Calculated properties

monoclinic K2NaScBr6 in P21/c, no. 14 was studied in r2SCAN+rVV10 shifted to the HSE06 gap, where its direct-transition absorption onset at α = 1 × 10⁴ cm⁻¹ equals 4.81 eV, its calculated excess of the optical onset over the energy gap equals 0.03 eV, its direct-transition absorption onset at α = 10 × 10⁴ cm⁻¹ equals 4.88 eV, its α at 589 nm (direct transitions only) equals 0.00 per μm and its ideal solar cell efficiency for a 0.5 μm thick absorber with direct absorption only equals 0.0 %.